Calculated properties

Ni9GaSi2 (P4/mmm) was studied in r2SCAN meta-GGA, where its saturation magnetisation μ_0M_s equals 0.13 T and its electron spin polarisation at εF equals -77 %.

ScGaCr2O6 (R3) was studied in r2SCAN+U, where its saturation magnetisation μ_0M_s equals 0.69 T.